Computed values

[RPBE//r2SCAN+rVV10] initially bare Al(111), after adsorbing 10.9 I per nm², reaction HI(g) → I(surface) + 1/2 H2(g), 0.83 nm² cell (remark: r2SCAN+rVV10 missed its lab check; a rebuilt layer, which a real surface needn't reach): mean differential reaction energy over the range from zero to this coverage = -0.66 eV
[r2SCAN] added aluminum atom in amorphous SiO2 of low density, q = +1 e, averaged over the simulation cells (remark: the glass is a bond-switching model; an electronic state is unsure): Al Bader charge, transition-state configuration of migration = 2.08 e, total spin moment at the transition state (TS) of the hop = 0 Bohr magnetons, shortest interatomic distance to Al at the migration transition state = 1.71 Å, network deformation energy of the glass in the activated state of the diffusion hop = 7.62 eV